Calculated properties

Within r2SCAN+rVV10, NaZnMoO4(OH) (space group P212121) is found to have a magnetic moment per atom of 0.00 μB per atom.
CaTlF$_3$ (space group #148) was studied in HSE06, where its magnetic moment per atom equals 0.00 μB per atom.
Within GGA-PBEsol, AlBe$_2$Ru (space group #225) is found to have a magnetic moment per atom of 0.00 μB per atom.
Within r²SCAN, Ti2W3Ni (space group P4/mmm) is found to have a magnetic moment per atom of 0.00 μB per atom.
PtSe (space group #131) was studied in r²SCAN, where its magnetic moment per atom equals 0.00 μB per atom.
Within r2SCAN+rVV10, LaBaTlCl$_6$ (space group #174) is found to have a magnetic moment per atom of 0.00 μB per atom.
RhNaKH$_5$ (space group #47) was studied in r²SCAN, where its magnetic moment per atom equals 0.00 μB per atom.
Within r2SCAN+rVV10, Hg$_2$MgF$_4$ (space group #107) is found to have a magnetic moment per atom of 0.00 μB per atom.
BeRu$_3$ (space group #63) was studied in r²SCAN, where its magnetic moment per atom equals 0.00 μB per atom.
Within r2SCAN+U+rVV10, MnLi$_2$Br$_4$ (space group #65) is found to have a magnetic moment per atom of 0.00 μB per atom.
WNaO$_2$N (space group #108) was studied in r2SCAN+rVV10, where its magnetic moment per atom equals 0.00 μB per atom.
SrP (space group Immm) was studied in r²SCAN, where its magnetic moment per atom equals 0.00 μB per atom.
Within HSE06, InCdPS (space group #31) is found to have a magnetic moment per atom of 0.00 μB per atom.
Within r²SCAN, Na2LiSb (space group P63/mmc) is found to have a magnetic moment per atom of 0.00 μB per atom.
Within r2SCAN+D4, lutetium oxide chloride (space group #166) is found to have a magnetic moment per atom of 0.00 μB per atom.
Within r²SCAN, Sn$_7$Ir$_3$ (space group #229) is found to have a magnetic moment per atom of 0.00 μB per atom.
InMnSrH$_6$ (space group #216) was studied in r²SCAN, where its magnetic moment per atom equals 0.00 μB per atom.
GaIr$_2$Li (space group #225) was studied in r²SCAN, where its magnetic moment per atom equals 0.00 μB per atom.
Within r²SCAN, rubidium bisulfide (space group #160) is found to have a magnetic moment per atom of 0.00 μB per atom.
InPtTh (space group #189) was studied in r²SCAN, where its magnetic moment per atom equals 0.00 μB per atom.
ZnMn$_2$As$_2$ (space group #137) was studied in r²SCAN, where its magnetic moment per atom equals 0.00 μB per atom.
MgNaKP (space group #129) was studied in r2SCAN+rVV10, where its magnetic moment per atom equals 0.00 μB per atom.
ReScB$_2$ (space group #62) was studied in GGA-PBE, where its magnetic moment per atom equals 0.00 μB per atom.
Within GGA-PBE, PdTiSb (space group #216) is found to have a magnetic moment per atom of 0.27 μB per atom.
Within r2SCAN+rVV10, CuTh2Te6 (space group P21/m) is found to have a magnetic moment per atom of 0.00 μB per atom.
Ba$_2$C$_6$As (space group #166) was studied in r2SCAN+rVV10, where its magnetic moment per atom equals 0.00 μB per atom.
Within r2SCAN+rVV10, Cs2PtF6 (space group P-3m1) is found to have a magnetic moment per atom of 0.00 μB per atom.
Within HSE06, CaB3C4N (space group Pmm2) is found to have a magnetic moment per atom of 0.00 μB per atom.
TbNi2H6 (space group P4/mmm) was studied in r²SCAN (remark: 4f moments left out), where its magnetic moment per atom equals 0.00 μB per atom.
In$_3$Pt$_3$PdMg (space group #166) was studied in GGA-PBEsol, where its magnetic moment per atom equals 0.00 μB per atom.
CuLa$_4$LiO$_8$ (space group #65) was studied in HSE06, where its magnetic moment per atom equals 0.00 μB per atom.
sodium antimony hexafluoride (space group #225) was studied in r2SCAN+rVV10, where its magnetic moment per atom equals 0.00 μB per atom.